Computed values

Crystal	Symmetry	Case	Theory	Remark	Formation enthalpy [eV/atom]
orthorhombic HfPd6Ag	Cmmm	Cmmm-ordered	PBEsol	doubtful: it relaxed to a cell whose proportions differ from the given one's by over 8%	-0.45
In2BP2As	I-4m2	-	MS2	doubtful: it includes the strain energy of another functional's geometry	0.09
monoclinic Mn6S4SeTe	Cm	-	r2SCAN	not the ground state	-0.92
Mg3HgSe4	Pmm2	-	mBEEF	-	-1.11
trigonal Ta3Co7NiAl	P3m1	-	PET-OMat-S (machine-learned potential)	-	-0.25
Ni2Mo	P63/mmc	-	SevenNet-0 (machine-learned potential)	-	-0.14
rhombohedral Sc2SiSe	R-3m	-	SevenNet-l3i5 (machine-learned potential)	-	-1.16
trigonal Ni2AgIn2	P3m1	-	r2SCAN-L	-	-0.06
MoPt4	I4/mmm	-	PBEsol	-	-0.21
trigonal Sr2In6Ge	P-3m1	-	r2SCAN	-	-0.36
triclinic CuAgCdPbSe2Te2	P1	-	PBEsol	-	-0.17
tetragonal Pd2Ag	I4/mmm	-	RPA@PBEsol	doubtful: it includes the strain energy of another functional's geometry	-0.03